Computed values

DFT (LDA) predicts that the 2H-copper indium oxide(11-20) surface (P6_3/mmc) (5.0 Å film) (remark: doubtful: it includes the strain energy of another functional's geometry) has a surface energy of 1.14 J/m2.
PBE+D3(BJ) predicts that the InGaNAs(11-20) surface (P3m1) (3.7 Å film) (remark: doubtful: it includes the strain energy of another functional's geometry) has a surface energy of 0.75 J/m2.
DFT-PBE predicts that the alpha-copper indium diselenide(110) surface (4.1 Å film) (remark: doubtful: it includes the strain energy of another functional's geometry) has a surface energy of 0.34 J/m2.
DFT-r2SCAN predicts that the (10-10) surface of CsICl2 (R-3m) (3.6 Å film) has a surface energy of 0.12 J/m2.
PET-OMat-S (machine-learned potential) gives the (001) surface of In2B (Pnnm) (3.8 Å film) a surface energy of 0.47 J/m2.
DFT (LDA) gives the ZrTiSi4(110) surface (F222) (6.4 Å film) (remark: doubtful: it includes the strain energy of another functional's geometry) a surface energy of 2.25 J/m2.
DFT-PBE gives the Mg3Cd3S3Te2Se(10-10) surface (P31m) (13.0 Å film) a surface energy of 0.24 J/m2.
PET-MAD-S 1.6+D3(BJ) (machine-learned potential) gives the wurtzite zinc selenide(11-20) surface (6.1 Å film) a surface energy of 0.57 J/m2. Experiment gives ZnSe (F-43m) a surface energy of 0.6 J/m² ((110) face, fracture energy, fracture experiments).
PET-OMat-S (machine-learned potential) gives the B2 ruthenium aluminide(110) surface (Pm-3m) (8.4 Å film) a surface energy of 2.11 J/m2.
SevenNet-l3i5+D3(BJ) (machine-learned potential) gives the β-silicon nitride(0001) surface (4.4 Å film) a surface energy of 3.15 J/m2. In experiments on Si3N4 (phase not stated), the mean surface energy is 1.8 J/m² (powder, clean, not oxidised).
PET-OMAD-S (machine-learned potential) gives a (11-20) slab of sodium bismuth fluoride (NaBiF4) (R-3m) (8.0 Å film) a surface energy of 0.28 J/m2.
DFT-PBE predicts that the (11-20) surface of Hg3S2Te (P3m1) (4.4 Å film) has a surface energy of 0.05 J/m2.
DFT-PBE gives the (110) surface of In2Si2O7 (C2/m) (15.7 Å film) a surface energy of 0.77 J/m2.
DFT-PBEsol gives the Cr3MnGaAl(110) surface (P4mm) (6.1 Å film) (remark: doubtful) a surface energy of 2.32 J/m2.
DFT (LDA) gives the RuIrCo(11-20) surface (P3m1) (6.6 Å film) a surface energy of 3.30 J/m2.
revPBE+D3(BJ) predicts that the InGaPAs(11-20) surface (R3m) (4.1 Å film) (remark: doubtful: it includes the strain energy of another functional's geometry) has a surface energy of 0.75 J/m2.
DFT-PBEsol predicts that the In2CTe(11-20) surface (R3m) (3.9 Å film) has a surface energy of 0.48 J/m2.
DFT (LDA) predicts that the RuIr(11-20) surface (P-6m2) (9.5 Å film) (remark: doubtful: it includes the strain energy of another functional's geometry) has a surface energy of 3.92 J/m2.
DFT-PBE predicts that the GeSi3C3Sn(11-20) surface (R3m) (6.7 Å film) (remark: doubtful: it includes the strain energy of another functional's geometry) has a surface energy of 0.98 J/m2.
rev-vdW-DF2 predicts that the HfCoSi(110) surface (F-43m) (10.2 Å film) (remark: doubtful: it includes the strain energy of another functional's geometry) has a surface energy of 1.95 J/m2.
DFT (LDA) predicts that the Pb3STe2(100) surface (I4/mmm) (4.5 Å film) (remark: doubtful: it includes the strain energy of another functional's geometry) has a surface energy of 0.34 J/m2.
DFT-r2SCAN predicts that the TaMoC2(11-20) surface (P-6m2) (5.9 Å film) has a surface energy of 3.11 J/m2.
DFT-PBE gives the CoNi2Si6(11-20) surface (P-3m1) (7.6 Å film) a surface energy of 1.32 J/m2.
rigid-ion Morse (force field) gives the tetragonal germanium dioxide(100) surface (9.0 Å film) a surface energy of 2.10 J/m2.